{"compound": "Zr3C2N", "space_group": "P6322", "method": "GGA-PBEsol", "lattice constant a [Å]": 5.617, "lattice constant c [Å]": 5.450, "density [g/cm³]": 6.950, "mean distance to the nearest neighbour [Å]": 2.311, "shortest distance between two atoms [Å]": 2.305}
{"compound": "Sc₃AlN₄", "space_group": "I4/mmm", "method": "GGA-PBEsol", "lattice constant a [Å]": 4.410, "lattice constant c [Å]": 8.705, "density [g/cm³]": 4.274, "mean distance to the nearest neighbour [Å]": 2.147, "shortest distance between two atoms [Å]": 2.089}
{"compound": "copper", "expt.": "a = 3.61 Å (cubic)", "method": "GGA-PBEsol", "lattice constant a [Å]": 3.559}
{"compound": "GaAlN₂", "space_group": "Pm", "system": "carbon on the nitrogen site (site 6 of 6), 1 in 12", "method": "GGA-PBEsol", "lattice constant a [Å]": 5.073, "lattice constant b [Å]": 2.926, "lattice constant c [Å]": 7.240, "mean distance from the doped site to its 6 nearest neighbours [Å]": 2.085, "change in volume per atom [%]": 1.194}
{"compound": "ZnHgSSe", "space_group": "Pmm2", "method": "r²SCAN", "lattice constant a [Å]": 4.036, "lattice constant b [Å]": 4.094, "lattice constant c [Å]": 5.875}
{"compound": "ThNi₂B₂C", "space_group": "Fmmm", "method": "r²SCAN", "lattice constant a [Å]": 5.209, "lattice constant b [Å]": 5.218, "lattice constant c [Å]": 10.11, "density [g/cm³]": 9.256, "mean distance to the nearest neighbour [Å]": 1.891, "mean distance from Th to its 4 nearest neighbours [Å]": 2.607}
{"compound": "MgCdTe2", "space_group": "P-4m2", "method": "r²SCAN", "lattice constant a [Å]": 4.611, "lattice constant c [Å]": 6.485}
{"compound": "ZrSn₂SSe₅", "space_group": "P3m1", "system": "bismuth on the tin site (site 2 of 2), 1 in 8", "method": "PBE+D3(BJ)", "lattice constant a [Å]": 3.797, "lattice constant c [Å]": 18.13, "mean distance from the doped site to its 6 nearest neighbours [Å]": 2.830, "change in volume per atom [%]": 0.976}